Simulation summary

Within r²SCAN, Mo3N3H (space group P321) is found to have a calculated band gap Eg of 0.00 eV.

Within evGW0, Na2Li8O5 (space group P4/nmm) is found to have a calculated band gap Eg of 7.52 eV.

NaCaSn3GeAs4 (space group Pm) was studied in HSE06, where its calculated band gap Eg equals 0.00 eV.

In the lab, CdMoTeO6 (P-421m) shows a band gap of 3.59 eV (tetragonal). CdMoTeO6 (space group P-421m) was studied in HSE06, where its calculated band gap Eg equals 4.39 eV.

Within HSE06, Sr2MgF6 (space group I4/mmm, #139) is found to have a calculated band gap Eg of 8.99 eV.

Within r²SCAN, NaRhSn2 (space group I-42d, #122) is found to have a calculated band gap Eg of 0.00 eV.

Within HSE06+D3, K7AsS2 (space group I4/mmm, #139) is found to have a calculated band gap Eg of 1.27 eV.

Within HSE06, CuGaSiTe4 (space group I-4, #82) is found to have a calculated band gap Eg of 0.76 eV.